Ga4P3N in Amm2; PET-OMAD-S (machine-learned potential); energy of formation: -0.30 eV/atom